Simulation summary

| Crystal | Case | Theory | Remark | Mean Zr polar displacement ⟨ua⟩ [Å] | Mean Zr polar displacement ⟨ub⟩ [Å] | Average polar shift of Zr in the c direction [Å] |
|---|---|---|---|---|---|---|
| perovskite SrZrO3 with 2 Y for Sr and 1 Sr vacancy in 8 formula units | lowest arrangement found, stress-free, space group Pm, pseudocubic axes a ≤ b ≤ c | DFT (PBEsol) | not checked against measurements; includes local shifts around the defects | 0.039 | 0.000 | 0.043 |